First-principles data

At the LDA level, the (11-20) surface of rhombohedral B2NP [R3m, No. 160] (t_film = 4.3 Å) shows a work function of 5.73 eV. According to HSE, the (100) surface of orthorhombic ordered SnS0.5Se0.5 [Pmn21, No. 31] (t_film = 6.2 Å) has a calculated band gap of 1.19 eV.